Relaxed structures from a DFT study of these cases:
- a regular Si-Si bond with added F near the interface of SiO2 on Si0.5Ge0.5(001) strained to Si
- a regular Si-Si bond near the interface of SiO2 on Si0.5Ge0.5(001) strained to Si

They can include metastable forms and reference structures, such as a clean host or a free molecule. Learned potentials proposed many of the starting structures, and made any amorphous part.

A periodic cell (FGe44H6O69Si89, charge +1), relaxed in r2SCAN:
209
Lattice="10.8886 0 0 0 10.8886 0 0.5626 0.159 30.5215" pbc="T T T"
O 2.865 8.207 0.103
O 8.365 2.72 0.254
Si 4.386 4.152 0.638
Si 1.694 7.134 0.554
Si 3.934 9.368 0.594
Si 1.298 1.273 0.656
Si 9.14 9.106 0.742
Si 7.289 1.578 0.763
Si 7.49 7.378 0.757
Si 9.404 3.84 0.877
Si 2.795 5.437 1.832
Ge 0.146 8.258 1.945
Ge 5.617 8.283 1.913
Si 2.807 0.04 1.957
Ge 5.717 2.819 2.042
Si 8.277 5.54 2.019
Ge 0.118 2.686 2.135
Si 8.301 10.856 2.086
Ge 4.213 1.42 3.328
Ge 4.203 6.813 3.26
Si 1.536 4.135 3.357
Ge 9.719 6.831 3.405
Si 1.494 9.601 3.385
Si 6.888 9.605 3.444
Ge 9.636 1.313 3.514
Si 6.996 4.197 3.466
Si 2.9 2.821 4.738
Si 2.886 8.229 4.692
Si 8.327 8.256 4.744
Ge 5.542 0.057 4.828
Si 8.334 2.811 4.811
Ge 0.183 5.443 4.815
Ge 5.547 5.496 4.796
Ge 0.161 10.865 4.878
Ge 6.994 6.889 6.148
Ge 1.564 1.439 6.158
Ge 6.975 1.446 6.195
Si 4.198 4.14 6.19
Si 9.676 4.119 6.207
Ge 1.582 6.873 6.16
Si 9.633 9.55 6.22
Si 4.17 9.56 6.165
Si 8.321 5.487 7.541
Si 8.314 0.042 7.584
Ge 0.187 2.8 7.594
Ge 5.607 2.84 7.594
Si 2.885 5.486 7.586
Ge 0.178 8.241 7.58
Ge 5.614 8.276 7.558
Si 2.856 10.919 7.553
Ge 4.192 1.424 8.933
Ge 9.663 1.42 8.99
Si 1.562 4.141 8.982
Si 7.008 4.185 8.97
Ge 9.666 6.847 8.951
Ge 4.253 6.87 8.969
Si 1.548 9.596 8.979
Si 6.979 9.608 8.981
Ge 5.585 0.084 10.343
Si 8.317 8.229 10.332
Si 2.946 8.293 10.349
Si 2.906 2.811 10.368
Si 8.358 2.879 10.357
Ge 5.625 5.483 10.401
Ge 11.062 5.472 10.354
Ge 11.042 10.902 10.394
Ge 6.938 1.542 11.701
Ge 1.633 6.851 11.689
Si 9.619 9.545 11.738
Ge 1.581 1.416 11.759
Si 4.239 4.139 11.791
Si 9.692 4.189 11.795
Ge 7.026 6.865 11.81
Si 4.263 9.638 11.777
Si 8.233 0.091 12.988
Ge 11.078 8.171 13.044
Ge 11.116 2.852 13.128
Si 2.942 5.497 13.166
Si 8.366 5.496 13.248
Ge 5.667 8.319 13.174
Si 2.934 10.956 13.187
Ge 5.615 2.881 13.269
Ge 9.602 1.434 14.325
Si 1.54 9.536 14.412
Si 7.034 9.703 14.549
Si 1.625 4.151 14.553
Ge 9.782 6.838 14.624
Ge 4.254 6.956 14.57
Ge 4.235 1.448 14.672
Si 7.048 4.189 14.708
Si 9.048 8.918 15.518
Si 10.695 10.607 15.472
Si 8.305 2.598 15.941
Si 2.703 8.182 15.917
Ge 11.091 5.329 16.037
Si 2.972 2.932 16.074
Ge 5.775 5.749 16.075
Ge 5.559 10.872 16.098
O 11.054 0.272 16.981
O 2.066 2.127 17.202
Si 10.019 3.522 17.185
Si 3.771 9.725 17.262
Si 7.191 1.091 17.433
Si 4.147 4.592 17.375
Si 1.713 6.569 17.357
Ge 6.607 7.603 17.549
Si 0.55 1.712 17.646
Si 8.521 9.152 17.705
H 2.867 10.797 17.737
O 2.96 5.621 17.887
O 8.087 10.71 18.017
H 9.586 3.959 18.526
O 0.932 7.206 18.646
O 6.732 2.029 18.691
O 4.961 4.011 18.666
Si 4.96 8.671 18.901
O 9.567 8.667 18.85
O 0.466 1.392 19.215
Si 6.221 3.362 19.451
Si 10.509 7.525 19.53
O 7.462 4.429 19.591
O 9.6 6.164 19.656
F 7.169 6.931 19.684
O 5.734 9.857 19.735
O 4.445 7.588 20.008
Si 8.147 5.747 20.211
Si 10.914 1.228 20.744
O 5.722 2.987 20.922
O 9.299 1.118 20.972
O 10.998 8.087 20.957
Si 5.577 10.341 21.282
O 0.662 10.72 21.297
O 4.53 0.668 21.396
O 0.549 2.551 21.477
O 3.166 2.871 21.611
Si 4.553 7.583 21.637
Si 4.615 2.225 21.83
O 8.136 5.856 21.799
O 7.003 10.865 21.785
Si 10.882 9.384 21.934
Si 8.55 0.224 22.111
O 1.583 4.912 22.061
O 3.068 7.205 22.13
O 5.014 9.066 22.115
O 5.64 6.515 22.181
O 9.3 9.674 22.17
Si 1.738 3.292 22.263
Si 6.96 5.943 22.925
Si 2.352 6.019 22.957
O 0.719 9.069 23.332
O 5.139 2.34 23.352
O 6.765 4.434 23.431
O 8.673 0.98 23.526
O 3.545 5.214 23.706
O 1.582 2.8 23.784
O 1.365 6.642 24.064
O 7.414 6.921 24.125
Si 6.041 3.285 24.304
H 1.906 3.328 24.522
Si 0.564 7.971 24.512
O 9.899 7.594 24.657
Si 8.113 1.125 25.032
O 7.104 2.386 25.104
Si 3.874 5.052 25.273
Si 8.511 7.131 25.309
O 5.105 4.028 25.382
O 7.322 10.647 25.42
O 2.552 4.354 25.897
O 4.193 6.503 25.881
O 1.141 8.54 25.895
O 9.374 1.427 25.994
O 8.698 5.7 26.048
H 2.742 10.479 26.212
O 5.488 8.812 26.265
O 8.015 8.272 26.351
Si 6.949 9.491 26.495
O 0.763 2.671 26.776
Si 2.087 9.373 26.917
Si 4.588 7.647 26.959
Si 10.147 2.197 27.183
Si 2.029 3.566 27.21
Si 8.998 5.141 27.537
O 3.229 8.348 27.494
O 9.327 3.55 27.559
O 3.227 2.646 27.765
O 5.374 4.218 27.977
O 6.973 10.199 27.952
O 10.272 5.996 28.1
O 5.449 6.889 28.115
O 1.159 9.976 28.1
O 5.466 1.51 28.239
O 1.699 4.696 28.299
O 10.305 1.125 28.388
O 7.676 5.406 28.424
Si 4.641 2.87 28.513
Si 6.087 5.503 28.674
Si 6.198 0.273 28.995
Si 0.605 5.576 29.086
Si 11.022 10.736 29.091
O 1.405 6.816 29.744
O 9.929 9.687 29.672
H 7.773 7.318 29.844
O 5.099 10.267 29.784
O 7.273 0.939 29.989
H 2.4 2.275 30.11
O 4.428 3.158 30.099
O 10.841 4.621 30.189
O 5.799 5.413 30.27
O 0.899 0.336 30.427

A periodic cell (FGe44H6O69Si89, charge -1), relaxed in r2SCAN:
209
Lattice="10.8886 0 0 0 10.8886 0 0.5626 0.159 30.5215" pbc="T T T"
O 2.871 8.206 0.088
O 8.357 2.718 0.243
Si 1.707 7.121 0.527
Si 1.302 1.264 0.637
Si 4.41 4.139 0.605
Si 3.941 9.366 0.582
Si 7.293 1.562 0.749
Si 9.145 9.092 0.732
Si 7.49 7.368 0.758
Si 9.373 3.853 0.883
Si 2.813 5.427 1.803
Si 2.802 0.03 1.947
Ge 0.149 8.233 1.927
Ge 5.617 8.281 1.908
Ge 5.713 2.8 2.029
Si 8.249 5.532 2.044
Ge 0.117 2.692 2.1
Si 8.308 10.847 2.074
Ge 4.203 1.411 3.322
Si 1.538 4.135 3.333
Ge 4.198 6.809 3.252
Ge 9.712 6.826 3.404
Si 1.485 9.588 3.373
Si 6.888 9.606 3.436
Ge 9.637 1.319 3.495
Si 6.968 4.184 3.474
Si 2.888 2.818 4.728
Si 2.876 8.223 4.686
Si 8.319 8.255 4.742
Ge 5.537 0.053 4.823
Si 8.326 2.805 4.806
Ge 0.183 5.437 4.805
Ge 5.527 5.491 4.802
Ge 0.152 10.862 4.864
Ge 6.982 6.888 6.145
Ge 1.552 1.437 6.151
Ge 6.965 1.444 6.195
Si 4.177 4.136 6.191
Si 9.668 4.116 6.2
Ge 1.571 6.871 6.16
Si 4.162 9.555 6.159
Si 9.621 9.552 6.216
Si 8.31 5.486 7.535
Si 2.847 10.917 7.546
Si 8.3 0.039 7.587
Ge 0.174 2.797 7.593
Ge 5.591 2.838 7.594
Si 2.868 5.483 7.591
Ge 0.162 8.239 7.58
Ge 5.601 8.272 7.56
Ge 4.176 1.421 8.936
Ge 9.648 1.42 8.992
Si 1.541 4.143 8.989
Si 6.991 4.191 8.967
Ge 9.648 6.846 8.955
Ge 4.236 6.869 8.975
Si 1.535 9.599 8.974
Si 6.963 9.608 8.987
Si 8.301 8.229 10.341
Si 2.922 8.294 10.35
Ge 5.566 0.081 10.352
Si 2.891 2.812 10.372
Si 8.336 2.881 10.354
Ge 5.613 5.487 10.409
Ge 11.04 5.474 10.365
Ge 11.03 10.903 10.394
Ge 6.918 1.551 11.702
Ge 1.609 6.858 11.698
Si 9.608 9.549 11.742
Ge 1.561 1.421 11.765
Si 4.223 4.139 11.795
Si 9.659 4.191 11.802
Ge 7.005 6.875 11.828
Si 4.237 9.632 11.785
Si 8.21 0.09 12.981
Ge 11.083 2.851 13.133
Ge 11.056 8.177 13.067
Si 2.932 5.512 13.164
Ge 5.631 8.318 13.196
Si 2.908 10.956 13.195
Ge 5.604 2.888 13.274
Si 8.331 5.488 13.268
Ge 9.575 1.426 14.33
Si 1.522 9.543 14.441
Si 1.592 4.168 14.54
Si 7.011 9.726 14.54
Ge 4.265 6.908 14.596
Ge 9.734 6.859 14.637
Ge 4.217 1.451 14.668
Si 6.994 4.208 14.747
Si 10.643 10.582 15.491
Si 8.969 8.918 15.558
Si 8.285 2.605 15.941
Si 2.72 8.18 15.91
Si 2.951 2.948 16.044
Ge 11.064 5.349 16.035
Ge 5.819 5.821 16.145
Ge 5.543 10.89 16.093
O 11.01 0.288 16.979
O 2.051 2.101 17.147
Si 9.993 3.542 17.19
Si 4.146 4.596 17.331
Si 3.921 9.58 17.295
Si 7.171 1.101 17.45
Si 1.703 6.586 17.353
Si 0.537 1.724 17.625
O 2.942 5.615 17.847
Si 8.413 9.087 17.769
H 3.008 10.584 17.911
Ge 6.916 7.182 17.997
O 8.029 10.697 18.01
H 9.539 3.996 18.522
O 4.858 3.929 18.636
O 0.933 7.204 18.646
O 6.746 2.079 18.688
O 9.675 8.794 18.782
Si 5.181 8.476 18.904
O 0.489 1.421 19.203
Si 6.2 3.437 19.42
O 7.329 4.58 19.505
Si 10.487 7.579 19.5
O 9.542 6.273 19.651
O 5.741 9.812 19.713
Si 7.944 6.072 20.041
O 4.448 7.554 20.055
F 7.507 7.641 20.528
Si 10.929 1.246 20.725
O 5.71 3.025 20.902
O 11.023 8.135 20.931
O 9.317 1.123 20.956
Si 5.601 10.31 21.241
O 0.694 10.755 21.298
O 4.568 0.659 21.353
O 0.555 2.564 21.476
O 3.172 2.835 21.651
O 8.016 5.623 21.653
Si 4.575 7.578 21.668
Si 4.645 2.211 21.797
O 7.025 10.848 21.756
Si 10.915 9.409 21.914
O 1.612 4.92 22.034
Si 8.559 0.234 22.089
O 5.039 9.068 22.13
O 3.077 7.237 22.184
O 9.351 9.718 22.223
Si 1.744 3.301 22.255
O 5.589 6.479 22.274
Si 6.987 5.88 22.844
Si 2.356 6.025 22.947
O 5.182 2.297 23.325
O 0.77 9.078 23.311
O 8.632 1.024 23.502
O 6.747 4.448 23.555
O 3.512 5.186 23.721
O 1.547 2.851 23.794
O 7.522 6.898 24.009
O 1.356 6.625 24.062
Si 6.017 3.252 24.32
H 1.828 3.421 24.515
Si 0.605 7.989 24.486
O 9.945 7.646 24.7
Si 8.1 1.124 25.012
O 7.067 2.356 25.16
Si 8.537 7.114 25.238
Si 3.855 5.024 25.275
O 5.002 3.911 25.398
O 7.348 10.622 25.41
O 4.254 6.463 25.877
O 1.219 8.563 25.858
O 9.38 1.417 25.966
O 2.504 4.435 25.962
O 8.73 5.682 25.995
O 7.991 8.217 26.311
O 5.485 8.807 26.261
H 2.825 10.482 26.285
Si 6.963 9.461 26.467
O 0.794 2.626 26.767
Si 4.618 7.617 26.948
Si 2.137 9.355 26.923
Si 10.165 2.173 27.15
Si 2.039 3.542 27.222
O 9.367 3.54 27.531
Si 9.045 5.135 27.478
O 3.254 8.3 27.501
O 3.278 2.64 27.716
O 6.993 10.162 27.937
O 5.46 4.193 27.955
O 10.345 5.977 28.014
O 5.491 6.871 28.109
O 1.181 9.942 28.101
O 5.497 1.486 28.215
O 10.311 1.094 28.356
O 1.685 4.567 28.408
O 7.741 5.415 28.397
Si 4.688 2.859 28.471
Si 6.151 5.489 28.651
Si 6.222 0.246 28.971
Si 0.611 5.562 29.076
Si 11.033 10.714 29.07
O 1.444 6.801 29.701
O 9.938 9.669 29.66
H 7.779 7.305 29.844
O 5.114 10.258 29.77
O 7.292 0.917 29.97
H 2.431 2.248 30.089
O 4.451 3.156 30.055
O 10.741 4.733 30.208
O 5.854 5.386 30.249
O 0.899 0.332 30.406

A periodic cell (FGe44H6O69Si89, charge +1), relaxed in HSE06:
209
Lattice="10.8886 0 0 0 10.8886 0 0.5626 0.159 30.5215" pbc="T T T"
O 2.853 8.113 0.156
O 8.369 2.628 0.272
Si 1.682 7.042 0.598
Si 3.915 9.28 0.636
Si 1.294 1.188 0.726
Si 4.372 4.115 0.656
Si 7.483 7.302 0.747
Si 9.115 9.059 0.721
Si 7.269 1.512 0.778
Si 9.443 3.741 0.839
Si 2.779 5.359 1.88
Ge 0.105 8.181 1.948
Ge 5.605 8.179 1.927
Si 8.288 5.446 1.977
Si 2.776 10.813 2.01
Ge 5.69 2.745 2.05
Si 8.257 10.766 2.101
Ge 0.105 2.605 2.179
Ge 4.189 1.326 3.347
Ge 4.188 6.721 3.29
Si 1.521 4.044 3.399
Si 7.001 4.105 3.45
Ge 9.685 6.733 3.407
Si 1.458 9.486 3.418
Ge 9.608 1.208 3.526
Si 6.858 9.496 3.465
Si 2.844 8.11 4.717
Si 2.861 2.701 4.769
Si 8.295 2.696 4.816
Ge 0.135 5.337 4.835
Ge 5.525 5.369 4.792
Si 8.268 8.12 4.764
Ge 5.498 10.829 4.847
Ge 0.11 10.74 4.901
Ge 1.518 1.309 6.184
Ge 6.938 1.324 6.208
Si 4.169 4.021 6.197
Si 9.627 3.99 6.221
Ge 6.933 6.741 6.185
Ge 1.538 6.752 6.186
Si 4.118 9.437 6.184
Si 9.572 9.411 6.226
Ge 5.553 2.704 7.604
Ge 11.006 2.655 7.616
Si 2.837 5.345 7.594
Si 8.247 5.312 7.572
Ge 5.527 8.121 7.585
Ge 10.99 8.097 7.593
Si 2.794 10.77 7.58
Si 8.251 10.775 7.592
Ge 4.144 1.28 8.937
Ge 9.602 1.244 9.008
Si 1.512 3.998 8.981
Si 6.949 3.997 9.028
Ge 4.152 6.727 9.023
Ge 9.588 6.684 8.954
Si 6.912 9.444 8.982
Si 1.457 9.451 8.996
Ge 10.968 5.29 10.342
Si 8.252 8.074 10.336
Ge 5.504 10.785 10.337
Si 8.259 2.611 10.413
Si 2.841 2.653 10.361
Ge 5.563 5.336 10.419
Si 2.767 8.117 10.396
Ge 10.982 10.752 10.446
Si 4.096 9.507 11.74
Ge 6.878 1.214 11.799
Ge 1.532 1.282 11.8
Si 9.636 3.945 11.76
Si 4.169 3.965 11.769
Ge 1.412 6.689 11.764
Ge 6.964 6.731 11.821
Si 9.55 9.369 11.769
Si 2.79 5.298 13.092
Ge 5.491 8.195 13.082
Ge 5.512 2.623 13.211
Ge 11.044 2.666 13.197
Si 8.323 5.259 13.151
Ge 10.847 7.994 13.209
Si 8.153 10.612 13.158
Si 2.85 10.819 13.253
Ge 9.514 1.197 14.389
Ge 4.117 6.744 14.39
Si 6.966 3.954 14.524
Si 1.463 9.334 14.46
Si 1.559 4.029 14.602
Ge 9.521 6.579 14.739
Si 6.816 9.349 14.678
Ge 4.192 1.306 14.766
Si 10.89 10.661 15.616
Ge 5.829 5.669 15.695
Si 8.347 2.599 15.886
Si 7.514 7.382 15.858
Si 2.812 8.085 15.88
Si 3.065 2.97 16.11
Ge 11.118 5.325 16.096
Ge 5.649 10.834 16.19
F 9.746 9.53 16.51
O 0.675 0.462 16.885
Si 10.063 3.51 17.184
Si 4.326 4.676 17.244
Si 3.988 9.51 17.288
Si 1.84 6.575 17.362
Si 7.318 1.225 17.459
O 2.258 2.4 17.451
Si 0.748 1.864 17.72
O 3.112 5.635 17.798
H 3.017 10.424 17.947
O 8.45 0.166 18.091
Si 8.938 9.522 18.105
Ge 7.386 7.784 18.208
H 9.561 3.897 18.518
O 5.139 4.151 18.54
O 6.892 2.21 18.684
O 1.236 7.258 18.717
Si 5.339 8.696 18.965
O 10.227 9.092 18.957
O 0.477 1.367 19.212
Si 6.405 3.6 19.366
O 7.594 4.725 19.421
O 9.817 6.475 19.633
Si 10.871 7.718 19.613
O 5.716 10.1 19.726
Si 8.212 6.187 19.826
O 4.834 7.635 20.102
Si 11.029 1.349 20.777
O 5.891 3.27 20.844
O 9.429 1.244 21.068
O 0.446 8.208 21.074
O 0.706 2.733 21.337
Si 5.642 10.548 21.283
O 4.713 0.954 21.425
O 7.958 6.398 21.408
O 0.818 10.891 21.391
O 3.32 3.139 21.497
Si 4.665 7.768 21.718
O 7.137 10.902 21.74
Si 4.778 2.531 21.758
O 1.656 5.088 22.016
Si 11.068 9.528 21.993
Si 8.667 0.267 22.124
O 3.155 7.354 22.084
O 5.006 9.307 22.11
O 9.458 9.738 22.093
Si 1.873 3.473 22.157
O 5.662 6.779 22.495
Si 7.14 6.213 22.799
Si 2.429 6.179 22.924
O 5.274 2.724 23.276
O 7.104 4.66 23.251
O 0.81 9.28 23.442
O 8.737 0.92 23.583
O 1.716 2.893 23.645
O 3.573 5.337 23.695
O 1.453 6.812 24.025
O 7.784 7.089 23.985
Si 6.29 3.6 24.174
H 2.16 3.302 24.394
Si 0.741 8.143 24.585
O 10.117 7.759 24.902
Si 8.107 1.208 25.034
O 7.253 2.581 24.965
Si 3.981 5.151 25.238
O 5.423 4.436 25.252
Si 8.661 7.277 25.329
O 7.189 10.824 25.468
O 2.811 4.193 25.837
O 1.447 8.691 25.902
O 9.349 1.43 26.034
O 4.042 6.584 25.951
O 8.736 5.846 26.093
O 5.505 8.795 26.233
O 8.047 8.435 26.279
Si 6.913 9.573 26.471
H 2.907 10.675 26.488
O 0.789 2.668 26.653
Si 4.6 7.679 27
Si 2.054 3.553 27.118
Si 2.235 9.5 27.052
Si 10.191 2.223 27.153
O 9.401 3.603 27.494
Si 8.988 5.172 27.543
O 3.348 8.465 27.653
O 3.125 2.613 27.864
O 5.28 4.165 27.966
O 6.901 10.189 27.966
O 1.618 4.768 28.069
O 5.471 6.845 28.089
O 1.176 9.984 28.173
O 5.377 1.464 28.291
O 10.186 6.02 28.253
O 10.379 1.173 28.377
O 7.619 5.295 28.382
Si 4.564 2.83 28.555
Si 6.041 5.435 28.649
Si 6.139 0.239 29.032
Si 0.596 5.501 29.073
Si 11.01 10.758 29.117
O 9.894 9.71 29.668
O 1.428 6.68 29.792
H 7.743 7.23 29.842
O 5.078 10.218 29.849
O 7.234 0.907 29.997
O 4.384 3.131 30.134
O 10.937 4.424 30.133
H 2.455 2.162 30.195
O 5.764 5.355 30.249
O 0.834 0.321 30.49

A periodic cell (FGe44H6O69Si89, charge +1), relaxed in HSE06:
209
Lattice="10.8886 0 0 0 10.8886 0 0.5626 0.159 30.5215" pbc="T T T"
O 2.879 8.15 0.157
O 8.382 2.667 0.278
Si 4.41 4.153 0.628
Si 1.707 7.077 0.597
Si 3.948 9.311 0.639
Si 1.328 1.223 0.709
Si 7.291 1.536 0.771
Si 7.518 7.343 0.781
Si 9.154 9.1 0.758
Si 9.45 3.779 0.862
Si 2.818 5.397 1.878
Ge 5.725 2.796 2.05
Si 8.319 5.491 2.019
Ge 0.151 8.225 1.972
Ge 5.635 8.224 1.955
Si 2.814 10.864 2.011
Si 8.288 10.816 2.124
Ge 0.122 2.626 2.18
Ge 4.216 6.765 3.316
Ge 4.221 1.387 3.358
Si 1.549 4.082 3.397
Ge 9.723 6.791 3.439
Si 1.501 9.546 3.438
Si 7.024 4.155 3.481
Si 6.891 9.552 3.491
Ge 9.63 1.262 3.562
Si 2.889 8.176 4.748
Si 2.899 2.768 4.791
Ge 5.564 5.433 4.837
Si 8.317 8.195 4.799
Si 8.332 2.766 4.856
Ge 0.185 5.394 4.853
Ge 0.157 10.807 4.93
Ge 5.538 10.901 4.869
Ge 1.559 1.385 6.224
Ge 6.972 1.396 6.245
Si 4.201 4.088 6.24
Ge 1.581 6.817 6.215
Ge 6.984 6.824 6.224
Si 4.164 9.515 6.219
Si 9.671 4.071 6.257
Si 9.624 9.488 6.272
Si 2.881 5.429 7.643
Si 8.309 5.409 7.62
Ge 0.16 8.171 7.638
Ge 5.588 8.219 7.629
Si 2.848 10.857 7.625
Si 8.307 10.873 7.635
Ge 0.172 2.751 7.662
Ge 5.596 2.78 7.653
Ge 4.187 1.368 9.008
Ge 9.657 6.772 9.028
Si 1.521 9.532 9.042
Si 6.974 9.553 9.036
Ge 9.641 1.365 9.061
Si 1.558 4.093 9.05
Si 6.992 4.102 9.061
Ge 4.213 6.819 9.059
Si 2.9 2.765 10.438
Ge 11.042 5.394 10.45
Si 2.863 8.221 10.45
Si 8.307 8.174 10.391
Ge 5.585 10.904 10.413
Si 8.314 2.769 10.474
Ge 5.61 5.427 10.47
Ge 11.032 10.853 10.461
Ge 1.569 1.373 11.831
Ge 1.548 6.787 11.847
Si 9.604 9.495 11.802
Si 4.217 9.585 11.815
Ge 6.914 1.415 11.869
Si 4.225 4.087 11.87
Si 9.663 4.092 11.884
Ge 7.014 6.821 11.87
Ge 11.081 2.75 13.247
Ge 10.966 8.145 13.202
Ge 5.581 8.242 13.197
Si 8.205 10.79 13.156
Si 2.952 10.94 13.25
Si 2.908 5.418 13.262
Si 8.346 5.438 13.301
Ge 5.574 2.816 13.372
Si 1.598 9.45 14.439
Ge 9.526 1.31 14.465
Ge 4.259 6.858 14.637
Si 1.587 4.085 14.665
Si 6.891 9.552 14.669
Ge 4.18 1.437 14.833
Si 7.017 4.166 14.757
Ge 9.659 6.807 14.769
Si 11.166 10.935 15.537
Si 8.361 2.68 16.003
Si 2.804 8.189 15.983
Ge 11.118 5.393 16.092
Ge 5.783 5.7 16.143
Si 8.187 8.194 16.075
Si 3.006 3.02 16.247
Ge 5.593 10.886 16.173
O 1.109 1.048 16.467
F 10.645 9.994 16.988
Si 10.067 3.635 17.271
Si 7.258 1.181 17.419
Si 4.176 4.641 17.402
Si 1.771 6.624 17.399
Si 3.979 9.605 17.387
Si 9.116 9.556 17.634
Si 0.802 2.048 17.732
O 2.297 2.683 17.75
Ge 6.914 7.127 17.818
O 3.015 5.694 17.931
O 8.377 10.949 17.943
H 3.064 10.565 18.064
H 9.616 4.016 18.616
O 6.715 2.017 18.699
O 4.959 4.017 18.682
O 0.978 7.302 18.654
Si 5.32 8.532 18.927
O 11.226 1.169 19.004
O 9.671 8.829 18.951
Si 6.255 3.397 19.411
O 7.508 4.432 19.442
O 9.602 6.274 19.555
Si 10.559 7.584 19.554
Si 8 5.961 19.71
O 5.931 9.822 19.749
O 4.74 7.506 20.063
Si 10.949 1.186 20.606
O 5.813 3.073 20.905
O 9.363 1.127 20.978
O 11.054 8.07 21.002
O 0.695 2.557 21.138
O 0.726 10.714 21.198
O 4.663 0.748 21.326
O 7.721 6.294 21.274
Si 5.655 10.372 21.259
O 3.249 2.915 21.57
Si 4.557 7.638 21.677
Si 4.708 2.299 21.787
O 7.074 10.842 21.835
O 1.589 4.931 21.911
Si 10.965 9.41 21.918
O 3.033 7.235 22.01
Si 8.621 0.231 22.126
Si 1.766 3.311 22.081
O 4.946 9.163 22.075
O 9.394 9.701 22.175
O 5.514 6.644 22.497
Si 7.006 6.081 22.723
Si 2.319 6.041 22.839
O 6.98 4.522 23.162
O 5.226 2.482 23.304
O 0.832 9.158 23.308
O 8.736 0.975 23.541
O 1.45 2.794 23.571
O 3.461 5.221 23.632
O 1.323 6.67 23.932
O 7.703 6.936 23.901
Si 6.207 3.471 24.135
H 1.877 3.198 24.33
Si 0.67 8.044 24.47
O 10.013 7.755 24.73
Si 8.115 1.2 25.011
O 7.219 2.546 24.978
O 5.328 4.333 25.179
Si 3.917 5.104 25.168
Si 8.598 7.21 25.224
O 7.228 10.788 25.431
O 2.739 4.208 25.832
O 4.064 6.564 25.824
O 1.352 8.569 25.813
O 9.356 1.439 26.012
O 8.77 5.813 26.034
O 7.974 8.355 26.189
O 5.462 8.82 26.209
H 2.801 10.58 26.328
Si 6.902 9.547 26.431
O 0.791 2.665 26.683
Si 4.566 7.656 26.912
Si 2.148 9.417 26.938
Si 10.183 2.223 27.15
Si 2.06 3.551 27.139
O 9.392 3.603 27.494
Si 9.01 5.183 27.506
O 3.275 8.399 27.547
O 3.167 2.618 27.845
O 5.339 4.153 27.931
O 6.925 10.172 27.93
O 5.433 6.831 28.013
O 1.652 4.747 28.129
O 1.11 9.938 28.066
O 10.225 6.022 28.202
O 5.417 1.459 28.28
O 7.641 5.365 28.339
O 10.362 1.164 28.368
Si 4.61 2.831 28.533
Si 6.056 5.455 28.599
Si 6.186 0.232 29.012
Si 0.611 5.527 29.077
Si 11.037 10.752 29.077
O 9.932 9.738 29.704
O 1.437 6.715 29.797
O 5.128 10.217 29.843
H 7.785 7.258 29.876
O 7.275 0.908 29.988
O 4.441 3.151 30.113
H 2.491 2.274 30.244
O 10.921 4.488 30.156
O 5.78 5.394 30.203
O 0.967 0.332 30.384
